Simulation summary

| Formula | Space group | Functional | Heat released on formation per unit volume in the random phase approximation [kJ/cm³] |
|---|---|---|---|
| Ti2Rh6B | #225 | derived from r2SCAN and from the RPA on formation and cohesion (on r2SCAN's orbitals) | 8.17 |